Calculated properties

| Compound | Case | Functional | Remark | Result |
|---|---|---|---|---|
| Sr/Ta co-substituted Pca2₁ ZrO2 (Sr on 3.12% of cation sites, Ta on 6.25% of cation sites) | mechanically free, single SQS configuration Zr29Ta2SrO64, uniform polarization flip, spacer layers turn polar and polar layers turn into spacers | LDA | not checked against measurements | switching barrier Eb 36.5 meV per formula unit; reaction energy of polarization switching, E_final − E_initial, without dopant rearrangement 0.4 meV per formula unit; spontaneous polarization Ps (half the switched charge along c) 56.4 μC/cm² |
| Al/Ta co-substituted Pca2₁ HfO2 (Al on 6.25% of cation sites, Ta on 6.25% of cation sites) | biaxially strained (-2%) (001) film, single Hf28Al2Ta2O64 SQS, coherent polarization reversal through the tetragonal structure | r²SCAN+rVV10 | not checked against measurements | switching barrier Eb 75.8 meV per formula unit; reaction energy of polarization switching, E_final − E_initial, without dopant rearrangement 1.6 meV per formula unit; spontaneous polarization Ps (half the switched charge along c) 56.8 μC/cm² |
| wurtzite AlN with 4.17% Sr and 4.17% Hf on the cation sublattice | no applied stress, one quasirandom Al44Sr2Hf2N48 supercell, lowest-energy route found for polarity inversion of 48 f.u., path unconstrained | HSE06 on r²SCAN+rVV10 geometries | not checked against measurements | switching barrier Eb 74.0 meV per formula unit |
| Pca2₁ HfO2 with 3.12% Y on cation sites and 1.56% H on anion sites | no applied stress, one quasirandom Hf31YO63H supercell, lowest-energy route found for polarity inversion of 32 f.u., path unconstrained | PBEsol | not checked against measurements | switching barrier Eb 60.4 meV per formula unit |
| AlN in the wurtzite structure with 12.5% Mg and 12.5% Zr cation substitution and sequential dopant filling of adjacent basal planes | no applied stress, Al36Mg6Zr6N48 supercell, polarity inversion in 48 f.u. via the lowest-energy unconstrained route found | LDA | not checked against measurements | switching barrier Eb 70.9 meV per formula unit |
| wurtzite AlN with 25% Ca and 25% Sn on the cation sublattice | fully relaxed, one Al24Ca12Sn12N48 SQS, uniform switching through the layered hexagonal (P6_3/mmc) structure | PBEsol | not checked against measurements | switching barrier Eb 175.0 meV per formula unit; reaction energy of polarization switching, E_final − E_initial, without dopant rearrangement -1.8 meV per formula unit; spontaneous polarization Ps (half the switched charge along c) 109.2 μC/cm² |
| Sc/P co-substituted Pca2₁ HfO2 (Sc on 6.25% of cation sites, P on 6.25% of cation sites) | stress-free, single Hf28Sc2P2O64 special quasirandom structure, collective polarization reversal through the Pbcm intermediate with oxygen crossing the cation planes | r²SCAN+rVV10 | not checked against measurements | switching barrier Eb 171.6 meV per formula unit; reaction energy of polarization switching, E_final − E_initial, without dopant rearrangement -7.6 meV per formula unit; spontaneous polarization Ps (half the switched charge along c) 81.6 μC/cm² |
| Pca2_1 HfO2:Mg with 3.12% Mg on the cation sublattice and 1.56% compensating plus 1.56% uncompensated V_O on the O sublattice | stress-free, one Hf31MgO62 SQS, homogeneous ferroelectric reversal along the tetragonal-mediated path | r2SCAN | not checked against measurements | switching barrier Eb 73.3 meV per formula unit; reaction energy of polarization switching, E_final − E_initial, without dopant rearrangement 18.7 meV per formula unit; spontaneous polarization Ps (half the switched charge along c) 48.4 μC/cm² |
| Sr/Mo co-substituted Pca2₁ ZrO2 (Sr on 3.12% of cation sites, Mo on 3.12% of cation sites) | stress-free, single Zr30SrMoO64 special quasirandom structure, collective polarization reversal through the Pbcm intermediate with oxygen crossing the cation planes | HSE06 on r²SCAN+rVV10 geometries | not checked against measurements | switching barrier Eb 155.0 meV per formula unit |
| wurtzite GaN with Mg on 16.7% of the cation sites and Ge on 16.7% of the cation sites | stress-free, one quasi-random Ga32Mg8Ge8N48 cell, uniform polarization reversal through the layered hexagonal structure | LDA | not checked against measurements | switching barrier Eb 394.5 meV per formula unit; reaction energy of polarization switching, E_final − E_initial, without dopant rearrangement 1.4 meV per formula unit; spontaneous polarization Ps (half the switched charge along c) 134.2 μC/cm² |
| Sr/Ta co-substituted Pca2₁ ZrO2 (Sr on 6.25% of cation sites, Ta on 12.5% of cation sites) | mechanically free, single SQS configuration Zr26Ta4Sr2O64, uniform polarization flip, spacer layers turn polar and polar layers turn into spacers | HSE06 on r²SCAN+rVV10 geometries | not checked against measurements; the band's highest image may be no saddle; may be too low, as this method's own top may lie elsewhere; another path to the same state is lower | switching barrier Eb 14.1 meV per formula unit |
| polar orthorhombic (Pca21) ZrO2 with C on 1.56% of the anion sites and compensating vacancies on 1.56% of the O sites | stress-free, Zr32CO62 cell, lowest unconstrained path found for polarization reversal in 32 formula units | r2SCAN | not checked against measurements; its saddle is one of uniform reversal | switching barrier Eb 16.5 meV per formula unit |
| wurtzite AlN with Ca on 8.33% of the cation sites and Zr on 8.33% of the cation sites | (0001) film at -1% biaxial strain, one quasi-random Al40Ca4Zr4N48 cell, uniform polarization reversal through the layered hexagonal structure | r2SCAN | not checked against measurements | switching barrier Eb 436.2 meV per formula unit; reaction energy of polarization switching, E_final − E_initial, without dopant rearrangement 16.7 meV per formula unit; spontaneous polarization Ps (half the switched charge along c) 127.4 μC/cm² |
| wurtzite Al0.75Sc0.25N carrying Si on the cation sublattice at 4.17% site occupancy and C on the anion sublattice at 4.17% site occupancy | no applied stress, one quasirandom Al34Sc12Si2C2N46 supercell, lowest-energy route found for polarity inversion of 48 f.u., path unconstrained | r²SCAN+rVV10 | not checked against measurements | switching barrier Eb 86.7 meV per formula unit |
| wurtzite GaN with 25% Zn and 8.33% Mo on the cation sublattice | fully relaxed, one Ga32Zn12Mo4N48 SQS, uniform switching through the layered hexagonal (P6_3/mmc) structure | PBEsol | not checked against measurements; an electronic state is unsure; a structure has almost no gap, so the k-mesh may be too coarse; a structure wasn't relaxed in its final electronic state | switching barrier Eb 310.5 meV per formula unit; reaction energy of polarization switching, E_final − E_initial, without dopant rearrangement 15.0 meV per formula unit |
| polar orthorhombic HfO2 (space group 29) with cation-site Y at 6.25% and compensating O vacancies on 1.56% of the O sublattice | biaxially strained (+2%) (111) film, single Hf30Y2O63 SQS, coherent polarization reversal through the tetragonal structure | LDA | not checked against measurements; the tetragonal structure is distorted | switching barrier Eb 43.3 meV per formula unit; reaction energy of polarization switching, E_final − E_initial, without dopant rearrangement 12.7 meV per formula unit; spontaneous polarization Ps (half the switched charge along c) 46.9 μC/cm² |
| wurtzite AlN with 4.17% Li and 4.17% Ta on the cation sublattice | fully relaxed, one Al44Li2Ta2N48 SQS, uniform switching through the layered hexagonal (P6_3/mmc) structure | r2SCAN | not checked against measurements | switching barrier Eb 168.0 meV per formula unit; reaction energy of polarization switching, E_final − E_initial, without dopant rearrangement 4.8 meV per formula unit; spontaneous polarization Ps (half the switched charge along c) 130.7 μC/cm² |
| polar orthorhombic Hf0.5Zr0.5O2 (No. 29) with 3.12% of the anions replaced by N and 1.56% of the O sites vacant to balance charge | biaxially strained (0%) (111) film, single Hf16Zr16O61N2 SQS, coherent polarization reversal through the tetragonal structure | r²SCAN+rVV10 | not checked against measurements | switching barrier Eb 49.9 meV per formula unit; reaction energy of polarization switching, E_final − E_initial, without dopant rearrangement 12.2 meV per formula unit; spontaneous polarization Ps (half the switched charge along c) 49.4 μC/cm²; spontaneous polarization along the film normal 28.8 μC/cm² |
| polar orthorhombic ZrO2 (space group 29) with cation-site Be at 3.12% and compensating O vacancies on 1.56% of the O sublattice | (111) thin film, +2% epitaxial strain, one Zr31BeO63 SQS supercell, lowest unconstrained path found for ferroelectric switching of 32 f.u. | HSE06 on r²SCAN+rVV10 geometries | not checked against measurements | switching barrier Eb 20.2 meV per formula unit |
| Pca2₁ HfO2 with 6.25% Sn on the cation sites | biaxially strained (0%) (001) film, single Hf30Sn2O64 SQS, coherent polarization reversal through the tetragonal structure | LDA | not checked against measurements | switching barrier Eb 81.2 meV per formula unit; reaction energy of polarization switching, E_final − E_initial, without dopant rearrangement 0.6 meV per formula unit; spontaneous polarization Ps (half the switched charge along c) 55.6 μC/cm² |
| Zn/W co-substituted Pca2₁ Hf0.5Zr0.5O2 (Zn on 3.12% of cation sites, W on 3.12% of cation sites) | no applied stress, one quasirandom Hf15Zr15ZnWO64 supercell, lowest-energy route found for polarity inversion of 32 f.u., path unconstrained | r²SCAN+rVV10 | not checked against measurements | switching barrier Eb 38.3 meV per formula unit |
| scandium-doped wurtzite Zn0.67Mg0.33O (4.17% of the cation sites) with 2.08% compensating cation vacancies | fully relaxed, one Zn29Mg16Sc2O48 SQS, uniform switching through the layered hexagonal (P6_3/mmc) structure | PBEsol | not checked against measurements | switching barrier Eb 32.4 meV per formula unit; reaction energy of polarization switching, E_final − E_initial, without dopant rearrangement 0.0 meV per formula unit |
| wurtzite GaN with 8.33% Ca and 8.33% Si on the cation sublattice | (0001) thin film, +2% epitaxial strain, one Ga40Ca4Si4N48 SQS supercell, lowest unconstrained path found for ferroelectric switching of 48 f.u. | LDA | not checked against measurements | switching barrier Eb 86.6 meV per formula unit |
| polar orthorhombic Hf0.5Zr0.5O2 (space group 29) with cation-site Ca at 6.25% and compensating O vacancies on 3.12% of the O sublattice | (001) thin film, 0% epitaxial strain, one Hf15Zr15Ca2O62 SQS supercell, lowest unconstrained path found for ferroelectric switching of 32 f.u. | LDA | not checked against measurements; the path passes a structure below both polar states | switching barrier Eb 30.8 meV per formula unit |